DFT results

C DB backed by three Si atoms near the interface of SiO₂ with the polar faces of 4H-SiC, interface model 3, 1.0 Å into the 4H-SiC from its (000-1) carbon-face interface with SiO₂ (interface 2) by DFT (r2SCAN) (remark: one site in one model; the same calculation in HSE06 failed its lab check) -> trap energy E_T − E_V for the 0/-1 transition, with E_V of 4H-SiC 1.48 eV